Calculated properties

Calculations on Cs6CdSe4 (P63mc) with r2SCAN meta-GGA yield a binding energy of a hydrogen-like donor of 107.9 meV, an orbital radius of a hydrogen-like donor of 9.1 Å and a static permittivity that screens a point charge of 7.9.
In the lab, InP (F-43m) shows a density of 4.81 g/cm³ and a cohesive energy of 159 kcal/mol, or 3.45 eV per atom (zincblende). With r²SCAN+rVV10, we obtain for zinc-blende indium monophosphide (F-43m) a density of 4.75 g/cm³, an energy above competing phases of -251 meV/atom and a cohesive energy of 3.45 eV/atom.
With an optimally tuned hybrid with spin-orbit coupling, we obtain for Cu2CdSiTe2S2 (C2) a theoretical band gap of 1.7 eV.
With r2SCAN meta-GGA, we obtain for Ba8Bi5S (I-4) (remark: with most of the surface rearranged) a mean surface energy of the equilibrium shape of 0.45 J/m², a share of the equilibrium shape on its main form of face of 24 %, a flatness of the equilibrium shape of 1.01, an elongation of the equilibrium shape of 1, a sphericity of the equilibrium shape of 0.96 and a formation energy of a 5 nm particle of -1.177 eV per atom.
Calculations on Lu3SbO7 (Cmcm) with HSE06 hybrid DFT yield an energy of formation of -3.0 eV per atom.
Calculations on K2TeBr2Cl4 (I4/m) with r²SCAN+rVV10 yield a volume of 30 Å³ per atom.
With r²SCAN+rVV10, we obtain for the (010) surface of Ca5Ge3O11 (P-1) a surface energy of 1.0 J/m².
Calculations on interstitial Na in HfO2 (Pca21) with the study of a defect (r²SCAN, against HSE06's band edges) yield a defect's formation energy in mid-gap, under the growth that favours it of 2.33 eV and an interstitial's formation energy in mid-gap, from its element of 2.27 eV.
With r2SCAN meta-GGA, we obtain for Lu2CdO4 (Fd-3m) a density of 8.48 g/cm³, an energy above competing phases of 53 meV/atom and a cohesive energy of 6.03 eV/atom.
With r2SCAN meta-GGA, we obtain for ZnInAsSe (R3m) an energy of formation of -0.6 eV per atom.
Calculations on a germanium dopant on an arsenic site in monoclinic diarsenic triselenide (P21/c) with the study of a defect (r²SCAN+rVV10, along one configuration coordinate) yield a defect's Huang-Rhys factor of 27.0 and a room-temperature width of the acceptor's emission band of 0.38 eV.
With G0W0 with the Bethe-Salpeter equation (from r²SCAN), we obtain for barium yttrium oxide (BaY2O4) (Pnma) a theoretical optical gap by G0W0 and the Bethe-Salpeter equation of 5.05 eV, an energy of the lowest direct exciton by G0W0 and the Bethe-Salpeter equation of 5.05 eV and a theoretical binding energy of the exciton that the optical gap counts of 0.43 eV.